Formula & Space group & Case & Theory & Remark & Result & expt. \\
\hline
Cs2AsBr5 & I4mm & - & BLYP & - & elastic constant C44 2.95 GPa; Poisson's ratio (Hill average) 0.277; longitudinal speed of sound in a polycrystal 1.734 km/s; transverse speed of sound in a polycrystal 0.963 km/s; elastic Debye temperature 88.27 K & - \\
ordered Cs$_{0.5}$Rb$_{0.5}$K$_{2}$TeH & I4/mmm, tetragonal & - & revTPSS & doubtful: the cell and its end members may not have kept one structure & energy of mixing from RbK2TeH and CsK2TeH in the P4/mmm structure -0.236 meV/atom & - \\
ordered HgSe$_{0.75}$Te$_{0.25}$ & R3m, rhombohedral & biaxial ε$_{∥}$ = +1.2%, (11-20) plane & PET-MAD-S 1.6 (machine-learned potential) & - & energy relative to the unstrained cell 1.932 meV/atom; mean in-plane stress, positive in tension 0.797 GPa & - \\
rock-salt TiN & - & +2.4% shear deformation between [001] and [110] & GFN1-xTB (tight binding) & - & energy relative to the unstrained cell 1.698 meV/atom; shear stress 2.435 GPa & - \\
YPdCdGe2 & I-4m2 & - & r²SCAN & - & calculated band gap 0.00 eV & - \\
VWRhPt & Pmmm & - & PET-OMat-S (machine-learned potential) & - & volume 14.6 Å³/atom & - \\
BaSr2MgTe4 & P2/m & - & HSE & - & calculated band gap 2.07 eV & - \\
AuLa$_{2}$Si & Pmmm, orthorhombic & - & PBEsol+D3 & - & density of states within about 0.2 eV of the Fermi level 0.700 states/eV per atom; mean Fermi velocity 3.684 10⁵ m/s & - \\
CoNbSi & F-43m, cubic & +3% axial strain in the [111] direction & BEEF-vdW & - & volume 15.1 Å³/atom & - \\
SnRuTaLi & F-43m, cubic & - & GGA-PBEsol & - & lowest optical phonon at the zone centre (negative if imaginary) 157.8 cm⁻¹; mean electronic relative permittivity 22.21; mean lattice thermal conductivity at 300 K 18.78 W/(m K); mean lattice thermal conductivity at 300 K with a single isotope of each element 19.87 W/(m K); long-wavelength refractive index (mean over directions) 4.713; birefringence (extraordinary less ordinary index) 0.000 & - \\
K2SnPbF6 & Pm & - & r²SCAN & - & density 4.255 g/cm³; mean distance to the nearest neighbour 2.239 Å; lattice constant a 4.409 Å; lattice constant b 5.883 Å; β of the conventional cell 90.25 °; mean distance from Sn to its 4 nearest neighbours 2.138 Å & - \\
Pb$_{2}$S$_{3}$ & C2/m, monoclinic & - & r²SCAN+rVV10+SOC & - & calculated band gap 0.16 eV & - \\
rhombohedral NiF$_{3}$ & R-3c, rhombohedral & - & BLYP & without LO-TO splitting & highest zone-center phonon 509 cm-1 & - \\
ordered Mg$_{0.2}$Cd$_{0.4}$Zn$_{0.4}$S & Imm2, orthorhombic & - & GGA-PBEsol & - & lowest optical phonon at the zone centre (negative if imaginary) 42.98 cm⁻¹; mean electronic relative permittivity 5.752; long-wavelength refractive index (mean over directions) 2.398 & - \\
Be2HgZnSe4 & Cm & - & GGA-PBEsol & - & volume 20.9 Å³/atom & - \\
NiO & R-3m, rhombohedral & -2% axial strain in the [1-100] direction & HSE & - & highest zone-centre vibration of the computed cell 561.1 cm⁻¹; largest spin moment on one atom 1.697 μB; energy relative to the unstrained cell 3.076 meV/atom; uniaxial stress, positive in tension -5.335 GPa & unstrained NiO (NaCl type, rhombohedrally distorted, R-3m): ordered moment = 1.8 μB (for Ni) \\